DFT results

Crystal, Case, Theory, "Distance from the Ag atom to its nearest neighbour, S (charge +1) [Å]", Displacement of the Ag atom from the lattice site (charge +1) [Å]
rhombohedral moly disulfide, point defect Ag_Mo, r2SCAN+rVV10, 2.43, 0.37